Crystal; Space group; System; Method; Remark; Result
beta-Si3N4; P6_3/m; Al on the Si site paired with antisite Si on the N sublattice, N site with Si coordination number 3 and average bond distance 1.73 Å, supercell moment 1 μB for charge +3, 0 μB for charge +2, metastable atomic arrangement for charge +2; DFT (r2SCAN); "one charge is never the lowest (negative U); such barriers missed their lab check, and real ones can be far lower"; "classical hole capture barrier at charge +2 from the configuration coordinate diagram 0.26 eV; activation barrier for capture of a hole at charge +2, Marcus model 0.25 eV"
alpha-quartz SiO2; -; S on the O site paired with Sn on the Si site, N↑ − N↓ equivalent to 0 μB at q = 0 and 1 μB at q = -1; DFT (r2SCAN); "one vibration describes it poorly; such barriers missed their lab check, and real ones can be far lower"; "classical e⁻ capture barrier (CCD curve crossing, q_initial = 0) 0.01 eV; ΔEb for e⁻ capture (Marcus), initial charge state 0 0.01 eV; activation barrier for capture of a hole at charge -1, Marcus model 1.76 eV"
m-HfO2; -; Nb on the Hf site paired with H at an interstitial site, spin-polarized, total moment 0 μB at charge state +2 and 1 μB at charge state +1, not the lowest-energy structure but a metastable one at charge state +1; hybrid DFT (HSE06); "the pair isn't bound at some charges; from an extrapolated curve; such barriers missed their lab check, and real ones can be far lower"; classical e⁻ capture barrier (CCD curve crossing, q_initial = +2) 0.42 eV
AlN; -; Cr on the Al site, N↑ − N↓ equivalent to 3 μB at q = 0 and 4 μB at q = -1; HISS; "from an extrapolated curve; such barriers missed their lab check, and real ones can be far lower"; classical hole capture barrier at charge -1 from the configuration coordinate diagram 2.22 eV
GaP; -; Ag on the Ga site, N↑ − N↓ equivalent to 1 μB at q = -1 and 0 μB at q = -2; hybrid DFT (HSE06); "from an extrapolated curve; such barriers missed their lab check, and real ones can be far lower"; classical hole capture barrier at charge -2 from the configuration coordinate diagram 1.04 eV
monoclinic ZrO2; P21/c; Bi on Zr's site, net spin 1 μB at charge 0 and 0 μB at charge -1; hybrid DFT (HSE06); "one charge is never the lowest (negative U); the host also self-traps holes; such barriers missed their lab check, and real ones can be far lower"; "classical hole capture barrier at charge -1 from the configuration coordinate diagram 0.36 eV; activation barrier for capture of a hole at charge -1, Marcus model 0.26 eV"
anatase TiO2; I4_1/amd; Ti monovacancy, spin-polarized, total moment 0 μB at charge state -2 and 1 μB at charge state -3, not the lowest-energy structure but a metastable one at charge state -2; DD-r²SCAN; "one charge is never the lowest (negative U); a lower electronic state was found; one vibration describes it poorly; from an extrapolated curve; such barriers missed their lab check, and real ones can be far lower"; "classical e⁻ capture barrier (CCD curve crossing, q_initial = -2) 0.42 eV; ΔEb for e⁻ capture (Marcus), initial charge state -2 0.06 eV"
β-Ga2O3; C2/m; C on O's site next to interstitial H, on the O site with 3 Ga neighbours at a mean 1.91 Å, net spin 1 μB at charge 0 and 0 μB at charge -1; DD-r²SCAN; "one charge is never the lowest (negative U); such barriers missed their lab check, and real ones can be far lower"; "classical e⁻ capture barrier (CCD curve crossing, q_initial = 0) 0.22 eV; ΔEb for e⁻ capture (Marcus), initial charge state 0 0.23 eV"